Simulation summary

When NiSi2Se5F (space group P-1) is calculated with r2SCAN+rVV10, the formation energy per atom is -0.8 eV/atom. We ran r2SCAN+rVV10 on trigonal nickel monocarbide (space group P-3m1) and found that its formation energy per atom is 0.0 eV/atom. We ran DFT (r2SCAN) on Ti5Fe3C (space group P4/mmm) and found that its formation energy per atom is -0.4 eV/atom. We ran r2SCAN+rVV10 on monoclinic CuSc2O4 (space group P21/c) and found that its formation energy per atom is -3.0 eV/atom. When Mn2Pd9Cd (space group P4/mmm) is calculated with DFT (r2SCAN), the formation energy per atom is -0.3 eV/atom. We ran r2SCAN+rVV10 on SrMoAs2 (space group I-42d) (no spin) and found that its formation energy per atom is -0.3 eV/atom. We ran DFT (r2SCAN) on SrRu2O4 (space group Pnma) and found that its formation energy per atom is -1.6 eV/atom. When orthorhombic Al5N6 (space group Imm2) is calculated with DFT (r2SCAN), the formation energy per atom is -1.3 eV/atom. When orthorhombic CuBS2 (space group Pmc21) is calculated with DFT (r2SCAN), the formation energy per atom is -0.4 eV/atom. We ran r2SCAN+U on orthorhombic manganese(II) oxide (space group Pca21) and found that its formation energy per atom is -1.9 eV/atom. When MnO (cubic, Fm-3m) is measured, the formation enthalpy is -385 kJ/mol (298 K). We ran r2SCAN+rVV10 on TeO2 (space group P21/m) (no spin) and found that its formation energy per atom is -1.0 eV/atom. In the lab, TeO2 (P41212) shows a formation enthalpy of -77.1 kcal/mol (298 K). When Cr2WO6 (space group P321) is calculated with r2SCAN+U, the formation energy per atom is -2.3 eV/atom. When Hf4Nb2Fe7 (space group R-3m) is calculated with DFT (r2SCAN), the formation energy per atom is -0.1 eV/atom. We ran r2SCAN+rVV10 on monoclinic MoSbO5 (space group P21/c) and found that its formation energy per atom is -1.8 eV/atom. When tetragonal TaVWCrAgAl (space group P4mm) is calculated with DFT (r2SCAN), the formation energy per atom is 0.0 eV/atom. We ran r2SCAN+rVV10 on orthorhombic ScGeF7 (space group Imma) and found that its formation energy per atom is -3.3 eV/atom.